Simulation summary

Compound & Symmetry & Functional & Result \\
\hline
tetragonal KTe2 & I4/mmm & r2SCAN+rVV10 & calculated density 4.36 g cm⁻³; decomposition energy (negative if stable) 48 meV per atom; crystal binding energy relative to isolated atoms 2.63 eV/atom; N(EF) 0.29 per eV per atom \\
tetragonal H4MgZr & P4/mmm & r2SCAN & calculated density 3.75 g cm⁻³; decomposition energy (negative if stable) 52 meV per atom; crystal binding energy relative to isolated atoms 3.20 eV/atom; N(EF) 0.19 per eV per atom \\
Mn16Ge3SbTe8 & C2/m & r2SCAN & calculated density 5.25 g cm⁻³; decomposition energy (negative if stable) 44 meV per atom; crystal binding energy relative to isolated atoms 3.38 eV/atom; N(EF) 0.31 per eV per atom \\
cubic O7PbV2 & Pa-3 & r2SCAN & calculated density 3.88 g cm⁻³; decomposition energy (negative if stable) 76 meV per atom; crystal binding energy relative to isolated atoms 5.20 eV/atom \\
monoclinic CdCs2Hg2SSe3 & C2/m & r2SCAN & calculated density 5.95 g cm⁻³; decomposition energy (negative if stable) 3 meV per atom; crystal binding energy relative to isolated atoms 2.39 eV/atom \\
triclinic Ba2RuC18H18Cl6 & P-1 & r2SCAN+rVV10 & calculated density 2.62 g cm⁻³; decomposition energy (negative if stable) 96 meV per atom; crystal binding energy relative to isolated atoms 4.93 eV/atom \\
triclinic Bi2CaO4 & P-1 & r2SCAN & calculated density 7.16 g cm⁻³; decomposition energy (negative if stable) 21 meV per atom; crystal binding energy relative to isolated atoms 4.43 eV/atom \\
monoclinic BiSb3Te6 & C2/m & r2SCAN+rVV10 & calculated density 6.65 g cm⁻³; decomposition energy (negative if stable) 1 meV per atom; crystal binding energy relative to isolated atoms 2.76 eV/atom \\
rhombohedral Al7Ni12 & R-3 & r2SCAN & calculated density 6.85 g cm⁻³; crystal binding energy relative to isolated atoms 4.71 eV/atom; N(EF) 0.606 per eV per atom \\
cubic AlPtSn & F-43m & r2SCAN+rVV10 & calculated density 9.73 g cm⁻³; decomposition energy (negative if stable) 44 meV per atom; crystal binding energy relative to isolated atoms 5.11 eV/atom; N(EF) 0.33 per eV per atom \\
Mg4VO5 & R-3m & r2SCAN+U & calculated density 4.01 g cm⁻³; decomposition energy (negative if stable) 0 meV per atom \\
monoclinic Ir2O8Sr3 & P21/m & r2SCAN & calculated density 6.67 g cm⁻³; decomposition energy (negative if stable) 81 meV per atom; crystal binding energy relative to isolated atoms 5.17 eV/atom \\